At the r2SCAN+rVV10 level, the band of the torsion of OH bonded to Hf (mixed with the Hf-O stretch of OH bonded to Hf; one mode per cell) at the reacting site before the step OH* + CF3COOH → O2CCF3* + H2O on hydroxylated monoclinic HfO2(-111), with 2.3 terminal OH and 2.3 bridging OH per nm² (1.3 nm² cell) shows a share of the assigned vibration in the band of 64 %.
At the r2SCAN+rVV10 level, the band of the torsion of SiH bonded to Si (mixed with the bend of H bonded to two Si; one mode per cell) at the reacting site after the step SiH2CH3* → SiH* + CH4(g) (at two bonded surface atoms (Si-SiH2CH3 and Si-H)) on otherwise H-terminated Si(110) (1.3 nm² cell) (remark: the product may have lower forms) shows a share of the assigned vibration in the band of 46 %.
According to r2SCAN+rVV10, the band of the rock of AsH2 bonded to Ge (mixed with the wag of AsH2 bonded to Ge; one mode per cell) at the reacting site after the step AsH3(g) → AsH2* + H* (at two bonded surface atoms (bare Ge and bare Ge)) on otherwise H-terminated Ge(110) (1.4 nm² cell) (remark: the product may have lower forms) has a share of the assigned vibration in the band of 79 %.
At the r2SCAN+rVV10 level, the band of the bend of CH bonded to two C and Hf (mixed with the C-C stretch of CH bonded to two C and Hf; the highest in wavenumber of 8 such; one mode per cell) at the reacting site after the step O-H* + Hf(MeCp)2Me(OMe) → O-Hf(MeCp)2(OMe)* + CH4 on (0001)-oriented α-Al$_2$O$_3$ with a hydroxylated surface (15.3 bridging OH sites/nm²) (1.4 nm² cell) (remark: the product may have lower forms) shows a share of the assigned vibration in the band of 44 %.
According to r2SCAN+rVV10, the band of the torsion of OH bonded to Si (2 modes per cell) at the reacting site before the step Hf-O-H* + HfCl4 → Hf-O-HfCl3* + HCl (earlier: HfCl4 binds at O-H and loses Cl as HCl, then H2O replaces the grafted group's Cl with OH, releasing HCl (three times)) on alpha-cristobalite SiO$_2$ (101) surface carrying 4.9 × 10¹⁴ single silanols/cm² (1.6 nm² cell) has a share of the assigned vibration in the band of 53 %.
According to r2SCAN+rVV10, the band of the antisymmetric Mo-F stretch of F bonded to Mo (mixed with the wag of NH2 bonded to Si; motion of the slab's own bonds; 5 modes per cell) at the reacting site before the step N-MoF5* + NH3 → N-MoF4(NH2)* + HF (earlier: MoF6 binds at N-H and loses F as HF; one surface proton had also moved) on β-Si$_3$N$_4$(0001) functionalized with NH$_2$ at 6.0/nm² and NH at 6.0/nm² (1.5 nm² cell) (remark: less sure, as it couples to atoms that were held) has a share of the assigned vibration in the band of 42 %.
At the r2SCAN+rVV10 level, the band of the rock of CH3 bonded to Si (the highest in wavenumber of 3 such; 3 modes per cell) at the reacting site after the step O-H* + SiMe3(NMe2) → O-SiMe3* + HNMe2 on hydroxylated MgO(111), with 13.1 bridging OH per nm² (0.9 nm² cell) (remark: the product may have lower forms) shows a share of the assigned vibration in the band of 79 %.
According to r2SCAN+rVV10, the band of the in-plane vibration of H bonded to three Co (mixed with the up-and-down vibration of H bonded to three Co; the highest in wavenumber of 4 such; 6 modes per cell) on Co(0001), with a full layer of H in fcc hollows (0.8 nm² cell) has a share of the assigned vibration in the band of 54 %.
According to r2SCAN+rVV10, the band of the rock of NH2 bonded to Si (mixed with the motion of the slab's own bonds; the higher in wavenumber of 2 such; one mode per cell) on amorphous Si$_2$N$_2$O with 1.7 NH$_2$/nm², 3.4 OH/nm² and 3.4 NH/nm² (1.2 nm² cell) (remark: one small patch, and a learned potential made the glass) has a share of the assigned vibration in the band of 54 %.
According to r2SCAN+rVV10, the band of the skeletal bend at S bonded to C and three Mo (mixed with the Mo-S stretch of S bonded to C and three Mo; skeletal bend at Mo bonded to 10 Mo and S; one mode per cell) at the reacting site after the step EtSH → SEt* + H* (EtSH dissociates at a bond to H) on clean Mo(110) surface (1.1 nm² cell) (remark: the product may have lower forms) has a share of the assigned vibration in the band of 26 %.
At the r2SCAN+rVV10 level, the band of the torsion of NH3 bonded to Al (mixed with the motion of the slab's own bonds; one mode per cell) on AlN(0001) with a full mixed monolayer on the first-layer Al atoms (75% NH$_2$, 25% NH$_3$) (1.0 nm² cell) (remark: the slab has an unscreened polarization field) shows a share of the assigned vibration in the band of 50 %.
According to r2SCAN+rVV10, the band of the bend of SiH bonded to two Ge and Si (mixed with the bend of SiH bonded to three Ge; 5 modes per cell) on Si0.5Ge0.5(100)-(2×1), with one H on each dimer atom (1.2 nm² cell) (remark: one random arrangement of the alloy) has a share of the assigned vibration in the band of 65 %.